DFT results

[SevenNet-l3i5 (machine-learned potential)] Re3WP6Sb2 in Cm (remark: doubtful: it relaxed to a cell whose proportions differ from the given one's by over 8%; without LO-TO splitting): top zone-centre optical mode = 453 cm^-1
[PET-OMat-S (machine-learned potential)] Hg2Be2S3Te in P4mm (remark: without LO-TO splitting): top zone-centre optical mode = 547 cm^-1
[PBEsol] InNiAuAg in P3m1 (remark: without LO-TO splitting): top zone-centre optical mode = 239 cm^-1
[EAM (force field)] MgTi3Pt4 in R-3m (remark: without LO-TO splitting): top zone-centre optical mode = 327 cm^-1
[HSE06+D3(BJ)] C7H13Cl2N in P212121, at a pressure of 1 GPa (remark: doubtful: the cell isn't fully relaxed; without LO-TO splitting): top zone-centre optical mode = 3179 cm^-1
[PET-OMAD-S (machine-learned potential)] Tl3RbCs2I6 in C2/m (remark: without LO-TO splitting): top zone-centre optical mode = 71 cm^-1
[MACE-MPA-0 (machine-learned potential)] IrCaSr2Se6 in P21/c (remark: without LO-TO splitting): top zone-centre optical mode = 216 cm^-1
[MACE-MPA-0 (machine-learned potential)] SnCu4Pd in F-43m (remark: without LO-TO splitting): top zone-centre optical mode = 299 cm^-1
[SevenNet-0 (machine-learned potential)] Mo2Hf3C3N2 in I4/mmm (remark: without LO-TO splitting): top zone-centre optical mode = 527 cm^-1
[PET-OMAD-S (machine-learned potential)] AlGa4As2Sb3 in Imm2 (remark: without LO-TO splitting): top zone-centre optical mode = 333 cm^-1
[PET-OMat-S (machine-learned potential)] Ti3Nb3C4 in P3m1 (remark: without LO-TO splitting): top zone-centre optical mode = 639 cm^-1
[MACE-MPA-0 (machine-learned potential)] Zn2Au3AgMg2Ba2 in C2 (remark: without LO-TO splitting): top zone-centre optical mode = 195 cm^-1
[PBEsol] Al2Au2S3Te in C2 (remark: without LO-TO splitting): top zone-centre optical mode = 429 cm^-1
[PET-MAD-S 1.6 (machine-learned potential)] W2TiGe2 in P4/mbm (remark: without LO-TO splitting): top zone-centre optical mode = 298 cm^-1
[MACE-MPA-0 (machine-learned potential)] UAsTe in P4/nmm, +4.5% biaxial strain parallel to (001) (remark: without LO-TO splitting): top zone-centre optical mode = 150 cm^-1
[PET-MAD-S 1.6 (machine-learned potential)] Sn2HgBeAs4 in I-4 (remark: without LO-TO splitting): top zone-centre optical mode = 483 cm^-1
[PBEsol] GaHf2C in R3m (remark: without LO-TO splitting): top zone-centre optical mode = 616 cm^-1
[PET-OMat-S (machine-learned potential)] Mo3Cu in Pm-3n (remark: without LO-TO splitting): top zone-centre optical mode = 260 cm^-1
[r²SCAN] K2PbCl4 (potassium tetrachloroplumbate(II)) in C2/m (remark: without LO-TO splitting): top zone-centre optical mode = 222 cm^-1
[PET-MAD-S 1.6 (machine-learned potential)] ordered Mg0.4Hg0.6Se in I-4m2 (remark: without LO-TO splitting): top zone-centre optical mode = 302 cm^-1
[PBEsol] InMgH5 in Immm (remark: without LO-TO splitting): top zone-centre optical mode = 1922 cm^-1
[BEEF-vdW] RuSiO4 in Cmmm (remark: without LO-TO splitting): top zone-centre optical mode = 843 cm^-1
[PBEsol] Na3LaSe3 in R-3 (remark: without LO-TO splitting): top zone-centre optical mode = 220 cm^-1
[MACE-MPA-0 (machine-learned potential)] Ag3Ir6Ru in P3m1 (remark: without LO-TO splitting): top zone-centre optical mode = 192 cm^-1